First-principles data

Compound; Functional; Remark; Electron barrier [eV]; Hole barrier [eV]
monolayer MoSi2N4/TiTe2 interface; r2SCAN+rVV10 with HSE06 band edges; this method failed a lab check: a barrier's change between two contacts, against spectra; 1.37; 1.01
IrGe(001) [Pnma] on ZrO2(100) [Pca2_1]; r2SCAN+rVV10 with HSE06 band edges; this method failed a lab check: a barrier's change between two metals on one substrate; 1.49; 4.01
Al(111) [Fm-3m] on Ca3V2O8(201) [C2/m]; r2SCAN+rVV10 with HSE06 band edges; this method failed a lab check: a barrier's change between two metals on one substrate; 0.536; 4.47
IrGe4(0001) [P3_121] on MoS2(0001) [P6_3/mmc]; r2SCAN+rVV10 with HSE06 band edges; this method failed a lab check: a barrier's change between two metals on one substrate; 0.423; 1.02
I4/mcm Mo2B(001) on I-42m Cu2HgGeS4(001); r2SCAN+rVV10 with HSE06 band edges; this method failed a lab check: a barrier's change between two metals on one substrate; 0.552; 0.532
TaSi2(10-11) [P6_422] on Rb2S3(010) [Cmc2_1]; r2SCAN+rVV10 with HSE06 band edges; this method failed a lab check: a barrier's change between two metals on one substrate; 0.667; 1.73
HfTe3(001) [P2_1/m] on CaPdF6(01-12) [R-3]; r2SCAN+rVV10 with HSE06 band edges; this method failed a lab check: a barrier's change between two metals on one substrate; 0.671; 3.76
Fm-3m Ag(111) on C2/c CaAl4O7(100), fit 2; r2SCAN+rVV10 with HSE06 band edges; this method failed a lab check: a barrier's change between two metals on one substrate; 2.36; 3.52